In(Zn)-V(Zn) in wurtzite zinc oxide (P6_3mc) (charge +1, spin 1, about Cs symmetry, nucleus: Zn with 4 O at 1.94 to 2.00 Å, 2.0 Å from the atom with the most spin, mean of 2 alike, the lower in isotropic coupling's size of 2 such) was studied in HSE06 (remark: the isotropic part lacks core polarization), where its ⁶⁷Zn Fermi contact parameter a equals -9.34 MHz and its ⁶⁷Zn anisotropic hyperfine constant b (A∥ = a + 2b) equals -0.87 MHz. Within DD-PBE0 on HSE06 geometries, the point defect Ga(i) in monoclinic IGZO (InGaZnO4) (P2/m) (Ga and Zn ordered in rows, charge +2, spin 1/2, about Cs symmetry, nucleus: Zn with 5 O at 1.93 to 2.14 Å, 4.81 Å from the atom with the most spin, mean of 2 alike) (remark: this charge is never the stable one; the isotropic part lacks core polarization) is found to have a ⁶⁷Zn Fermi contact parameter a of 7.64 MHz and a ⁶⁷Zn anisotropic hyperfine constant b (A∥ = a + 2b) of 0.27 MHz. Within HSE06, Al on Si's site next to Zn on Si's site in diamond cubic Si (Fd-3m) (charge 0, spin 1/2, about Cs symmetry, nucleus: Zn with 3 Si at 2.32 to 2.39 Å and 1 Al at 2.88 Å, part of the defect, 2.39 Å from the atom with the most spin) (remark: the cell is far too small for this state; the isotropic part lacks core polarization) is found to have a ⁶⁷Zn Fermi contact parameter a of -16.9 MHz and a ⁶⁷Zn anisotropic hyperfine constant b (A∥ = a + 2b) of 8.47 MHz.